compound  space group  system  functional  remark  isotropic ¹⁹F hyperfine coupling constant [MHz]  anisotropic ¹⁹F hyperfine constant b (A∥ = a + 2b) [MHz]
monoclinic ZrO2  P21/c  N on O's site next to interstitial F, charge -1, spin 1/2, on the O site with 3 Zr at a mean 2.09 Å, about C1 symmetry, nucleus: F with 1 N at 2.16 Å, 3 Zr at 2.23 to 2.54 Å and 3 O at 2.36 to 2.47 Å, part of the defect, 2.16 Å from the atom with the most spin  DFT-HSE06  this charge is never the stable one; in a test radical the isotropic part was over 25% off the all-electron value  525  145